Simulation summary

rev-vdW-DF2 predicts that SiCl<sub>4</sub>* → SiCl<sub>3</sub>* + Cl* on Co(0001) (remark: not checked against measurements) has a ΔE of reaction with adsorbates at infinite separation of -1.76 eV.

r2SCAN+rVV10//rev-vdW-DF2 gives the reaction Ti(NH3)Br3* → Ti(NH3)Br2* + Br* on N/Ti-terminated TiN(100) (remark: the same calculation in rev-vdW-DF2 missed its lab check) an activation energy from the adsorbed reactant of 0.86 eV.

HSE06 on r2SCAN geometries gives an In atom (bonded to 4 O at 2.02 to 2.11 Å) in amorphous In-Zn-O with In:Zn = 5:1 (quenched sample no. 1, free of defects) (remark: such values missed their lab check, which had only other elements; a learned potential made the glass; the sign means little, as η is near 1) a ¹¹⁵In quadrupole coupling C_Q (eQV_zz/h) of -166 MHz.

HSE06 ΔSCF on r2SCAN+rVV10 geometries predicts that a surface Hf atom (bonded to 4 O, and to S of the adsorbate; 0.8 Å below the adsorbate-free surface's top heavy atom) beside reacted H2S (split into SH (on Hf) and H (on O)) on pristine monoclinic HfO<sub>2</sub>(001) (surface concentration Γ = 0.95 nm⁻²) (remark: its lab check passed, but had no case like this; the surface is metastable, as it has a lower form; its calibration, in a metal, may not carry over; other products may be lower; less sure for a transition metal in a compound) has a binding energy E<sub>b</sub> of the hafnium 4f7/2 level with respect to the vacuum level of the surface without adsorbates (calibrated to one measured line) of 21.88 eV.

r2SCAN+rVV10 predicts that a B atom (bonded to 3 H) of gaseous borane (BH3) (free gas-phase molecule) has a length of the B–H bond of 1.19 angstrom.

HSE06 + Boltzmann transport with a constant relaxation time predicts that Lu2ReC2 (space group Pnma) (r2SCAN structure, axes b < a < c) (remark: the same calculation in r2SCAN missed its lab check on Hall coefficients for a constant mean free path) has an ordinary Hall effect (OHE) coefficient in a weak a-axis magnetic field at 295 K (negative for electrons) of -3.06 ×10⁻¹⁰ m³/C, an ordinary R<sub>H</sub> (B ∥ b, B → 0, 295 K) of 14.5 ×10⁻¹⁰ m³/C, an ordinary weak-field Hall coefficient at 295 K with the field along the c axis (negative for electron-like carriers) of -4.79 ×10⁻¹⁰ m³/C and a low-field ordinary Hall constant at 295 K, averaged over field directions (positive if hole-like) of 2.20 ×10⁻¹⁰ m³/C.

RPBE predicts that Ag at the Σ11 (332)[1-10] symmetric tilt grain boundary in bcc Mo (solute coverage of one atom per 0.93 nm²) (remark: only its sign in r2SCAN was checked against measurements) has a Rice-Wang change in work of separation per solute atom, solute at its most stable site on either fracture surface (negative if embrittling) of -1.47 eV.

r2SCAN-D4//ωB97X-D3(BJ) predicts that the gas-phase dissociative ionization e⁻ + SiPhF2 → SiPhF + F⁺ + 2 e⁻ (remark: not checked against measurements) has a thermodynamic threshold (T = 0 K) of 22.84 eV.

r2SCAN+SOC + Boltzmann transport with a constant relaxation time gives NiPdGe (space group P4/nmm) (r2SCAN structure) (remark: the same calculation in r2SCAN missed its lab check on Hall coefficients for a constant mean free path; the mean Hall coefficient's sign depends on the scattering that is assumed) an ordinary Hall effect (OHE) coefficient in a weak a-axis magnetic field at 295 K (negative for electrons) of 0.048 ×10⁻¹⁰ m³/C, an ordinary weak-field Hall coefficient at 295 K with the field along the c axis (negative for electron-like carriers) of 0.770 ×10⁻¹⁰ m³/C and a low-field ordinary Hall constant at 295 K, averaged over field directions (positive if hole-like) of 0.289 ×10⁻¹⁰ m³/C.

rev-vdW-DF2 gives the reaction Ru(CH3)Cp(CO)2(g) → Ru(s) + 5 C(s) + CO2(g) + 2 CH4(g) (remark: this method missed its lab check, putting depositions too far uphill) an electronic energy of reaction of -3.64 eV, a Gibbs free energy change at 200 °C for gaseous reactants and products each at 1 bar of -4.60 eV, a Gibbs free energy change at 300 °C for gaseous reactants and products each at 1 bar of -4.79 eV and a Gibbs free energy change at 400 °C for gaseous reactants and products each at 1 bar of -4.96 eV.

rev-vdW-DF2 gives the band of the O-H stretch of hydrogen-bonded OH bonded to Si (the higher in wavenumber of 2 such; one mode per cell) at the reacting site after the step O-H* + SiMe2(NMe2)2 → O-SiMe2(NMe2)* + HNMe2 on SiO<sub>2</sub>(101) (α-cristobalite, 4.9 single silanols/nm²) (1.6 nm² per periodic cell) (remark: not checked against measurements; the product may have lower forms) an IR intensity per cell with the field normal to the surface of 0.3 km/mol.

HSE06 on r2SCAN geometries gives an O atom (bonded to 1 In, 1 Ga and 2 Zn; 3.64 Å from the defect) at an O vacancy holding two H (charge +2; as one H on metal and a hydroxyl; the missing O was bonded to 1 In, 1 Ga and 2 Zn; nearest metals Ga at 1.8 Å, Zn at 2.1 Å, In at 2.3 Å, Zn at 2.5 Å and Zn at 3.3 Å) in a-InGaZnO<sub>4</sub> model prepared by cooling at 270 K/ps (remark: such values missed their lab check; a learned potential made the glass) a NQCC C_Q for ¹⁷O of 4.07 MHz.

HSE06 (partly with r2SCAN force constants) + T-matrix and Boltzmann transport predicts that Ag on Si's site in diamond cubic Si (space group Fd-3m) (charge +1, no free-carrier scattering, 1e20 defects/cm³) (remark: the same calculation in r2SCAN missed its lab check on dopants that give free carriers; rough, as its electronic state depends on the k-points; rough, as an atom is too loosely held to be harmonic; the force constants are rough) has an average rate of phonon scattering by defects at 1 THz of 15 ns⁻¹, an average rate of phonon scattering by defects at 1.5 THz of 82 ns⁻¹, an average rate of phonon scattering by defects at 2 THz of 300 ns⁻¹, an average rate of phonon scattering by defects at 3 THz of 280 ns⁻¹, an average rate of phonon scattering by defects at 4 THz of 170 ns⁻¹ and an average rate of phonon scattering by defects at 6 THz of 160 ns⁻¹.

optB88-vdW//rev-vdW-DF2 gives the ligand dissociation step CpAl(CH<sub>3</sub>CH(CH<sub>2</sub>)CH<sub>3</sub>) → Al(CH<sub>3</sub>CH(CH<sub>2</sub>)CH<sub>3</sub>) + Cp on Al<sub>3</sub>Sc(111) (Al/Sc-terminated, all species adsorbed) (remark: this method puts whole depositions too far uphill) a ΔE of reaction with adsorbates at infinite separation of -0.90 eV.

HSE06 (relaxed in HSE06) + transition-state theory with r2SCAN prefactors gives H_i in a-In-Ga-O (In:Ga = 2:1) (number of atoms: 180, sample index: 3) (remark: a learned potential made the glass; the activation energy is too high, to judge by measurements) a defect diffusivity at 100 °C in charge state +1, as log10(D in cm²/s) of -20.5, a defect diffusivity at 200 °C in charge state +1, as log10(D in cm²/s) of -16.4, a defect diffusivity at 300 °C in charge state +1, as log10(D in cm²/s) of -13.7 and a defect diffusivity at 400 °C in charge state +1, as log10(D in cm²/s) of -11.8.

RPBE//r2SCAN+rVV10 predicts that the reaction Si-H* + SiMe3(NMe2) → Si-SiMe3* + HNMe2 (ligand exchange on a hydrogen-ended surface) on 4H-SiC(0001), with one H on each top Si atom (in-plane supercell area 0.98 nm²) (remark: not checked against measurements; on the hexagonally stacked one of this polytype's two terraces) has an activation barrier relative to the adsorbed state of 3.14 eV, a ΔE‡ measured from the infinitely separated reactants of 3.38 eV, an E<sub>a</sub>,rev (from adsorbed products) of 1.92 eV and an E<sub>a</sub>,overall incl. desorption (largest energy increase from any state to a later one) of 3.38 eV.